With r2SCAN, we obtain for a Nb2Ti3C4(0 0 1) slab in C2/m (slab thickness = 19.6 Å) a density of states within about 0.2 eV of the Fermi level of 0.449 states/eV per atom.
With EV93, we obtain for a (101)-cut slab of AgSc4Mg (thickness ~13 Å, Zr replacing the outermost Sc atoms) a calculated band gap of 0.00 eV.
With HSE06, we obtain for a Rh3Ta(0001) slab in P6_3/mmc (slab thickness = 11.0 Å) a density of states within about 0.2 eV of the Fermi level of 0.981 states/eV per atom.
With HSE06, we obtain for Pb2ZnCdAs4 in I-4 a density of states within about 0.4 eV of the Fermi level of 0.047 states/eV per atom.
Calculations on a freestanding sheet of Bi4Sb2S2Te7 in P1 (layer number N = 1) with rVV10 yield a cleavage energy of 0.41 J/m².
Calculations on C_N (site 1 of 6) in AlInSc4N6 in P3m1 (1 out of 24) with r²SCAN+rVV10 (remark: doubtful) yield a net spin moment of the cell of 0.062 μB and a largest spin moment on one atom of 0.028 μB.
With r2SCAN, we obtain for Mn substituting for Ti in TiSi2 in C2/c (1 in 10) a density of states within about 0.4 eV of the Fermi level of 0.275 states/eV per atom, a spin polarisation near the Fermi level of 3.53 %, a net spin moment of the cell of 3.255 μB and a largest spin moment on one atom of 3.025 μB.
Calculations on v_Mo^× in Fe4MoHf in F-43m (24-atom host supercell) with PBEsol yield a mean outward shift of the defect site's first shell of neighbours of -0.011 Å and a largest shift of a host atom of 0.195 Å.
With PBEsol, we obtain for La5ScAs2S in Cm a bulk modulus of 48 GPa.
Calculations on the (0001) surface of Ni3Fe in P63/mmc (8.0 Å film) with SevenNet-0 (machine-learned potential) yield a surface energy of 1.67 J/m².
Calculations on Ag_i^× in Ag6TeO8 in R-3 (30-atom host supercell) with r2SCAN yield a density of states within about 0.4 eV of the Fermi level of 0.322 states/eV per atom.
Calculations on Bi3SbGa2Te9 in Cm with HSE03 yield a calculated smallest direct gap of 0.715 eV and a hole mass (harmonic mean over directions) of 0.372 m_e.
Calculations on As_Se (site 2 of 3) in Cd7MgSe6Te2 in C2 (1 out of 18) with r2SCAN yield a lattice constant a of 13.90 Å, a lattice constant b of 6.214 Å, a lattice constant c of 12.41 Å, a mean distance from the doped site to its 4 nearest neighbours of 2.586 Å and a change in volume per atom of -0.027 %.
With r²SCAN0, we obtain for Se_S (site 3 of 4) in SnWS4 in P-3m1 (1 out of 24) a calculated widest gap near the Fermi level of 0.991 eV and a calculated gap between filled and empty levels of 0.991 eV.
With PBEsol, we obtain for Y_i^× in Al4Ga2PdY in P4/mmm (relative to the pure elements, supercell of 32 atoms) a formation energy of 2.32 eV.
Calculations on a VFr2OF5(1 0 0) slab in I4mm (slab thickness = 12.7 Å) with PET-MAD-S 1.6 (machine-learned potential) yield a surface energy of 0.24 J/m².
Calculations on PbSn4In3Co4 in Amm2 with HSE06 (remark: doubtful: it includes the strain energy of another functional's geometry) yield an energy of mixing from CoInSn and CoSnPb in the P4/mbm structure of -2.357 meV/atom.
Calculations on Zn_Nb in A15 triniobium germanide (1 out of 24) with r2SCAN yield a lattice constant a of 5.140 Å, a mean distance from the doped site to its 14 nearest neighbours of 3.013 Å and a change in volume per atom of -0.413 %.
Calculations on β-zinc diphosphide in P2_1/c with PBEsol yield a formation energy of -0.24 eV per atom. When ZnP2 (phase not stated) is measured, the formation enthalpy is -24.3 kcal/mol (298 K).
Calculations on Br substituting for Te in W4SSe6Te in P3m1 (1 in 4) with r²SCAN+D3(BJ) yield a substitution energy of 0.19 eV.
Calculations on Br_Te (next to 4 Hg) in Hg4CdTe5 in I-4 (6.67% Br doping) with PBEsol yield a calculated gap between filled and empty levels of 0.000 eV.
Calculations on a (101) film of Zr3Fe2Au (about 9 Å thick (on the ordered crystal's own axes), with Co for the outermost Fe) with HSE06 yield a calculated band gap of 0.00 eV.
Calculations on Cu2GeSeTe2 in Cm with r²SCAN+SOC yield a density of states within about 0.4 eV of the Fermi level of 0.250 states/eV per atom.
With HSE06, we obtain for the (100) surface of CaZn3Ge2 in C2/m (7.2 Å film) (remark: doubtful) a work function of 3.72 eV.